* ordered Sc0.5Al0.5N (P4/mmm), -1.5% uniaxial strain parallel to [110]: DFT-PBE calculated electronic band gap 0.67 eV
* NbMo3 (P2/m): SevenNet-l3i5 (machine-learned potential) (remark: without LO-TO splitting) top zone-centre optical mode 231 1/cm